Calculated properties

α-cristobalite SiO2(101) with 4.9 single silanols per nm², band of the Si-O stretch of OH bonded to Si (mixed with the motion of the slab's own bonds; bend of OH bonded to Si; the 2nd highest in wavenumber of 3 such; 2 modes per cell) at the reacting site after the step O-H* + Si(nPr)(OMe)3 → O-Si(OMe)3* + C3H8, 1.6 nm² cell / rev-vdW-DF2 (remark: not checked against measurements; the product may have lower forms) / infrared band strength per cell for out-of-plane polarisation: 140 km/mol
Si(100)-(2×1), with one H on each dimer atom, band of the antisymmetric C-H stretch of CH3 bonded to C (12 modes per cell) at the reacting site after the step Si-H* + Mo(NtBu)2(NMe2)2 → Si-Mo(NtBu)2(NMe2)* + HNMe2, 1.2 nm² cell / PBEsol (remark: not checked against measurements; the product may have lower forms; rough, from few k-points) / total in-plane IR intensity per cell (both components added): 230 km/mol
β-Si<sub>3</sub>N<sub>4</sub>(0001) (NH<sub>2</sub>: 6.0 nm⁻², NH: 6.0 nm⁻²), band of the antisymmetric N-H stretch of hydrogen-bonded NH2 bonded to Si (one mode per cell) at the reacting site after the step N-H* + RuCp2 → N-Ru(C5H5)* + CpH, 1.5 nm² supercell / HSE06-D3(BJ) (remark: not checked against measurements; the product may have lower forms) / infrared band strength per cell for out-of-plane polarisation: 26 km/mol